Calculated properties

Measurements on V3B2 (P4/mbm) find a band gap of 0 eV (metallic, no gap). HSE06 gives V₃B₂ (P4/mbm) a calculated band gap of 0.00 eV.

In experiments on Ar (solid), the band gap is 14.2 eV (between occupied and unoccupied single-particle bands). GLLB-SC gives body-centered cubic Ar a calculated band gap of 15.43 eV.

PBEsol predicts that MnFe₂ (C2/m) (uniaxial strain ∥ [010]: +3%) has a calculated band gap of 0.00 eV.

As measured, Ca3N2 (α, anti-bixbyite, Ia-3) has a band gap of 1.55 eV. DSH gives Ca₃N₂ (P6₃/mmc) a calculated band gap of 1.89 eV.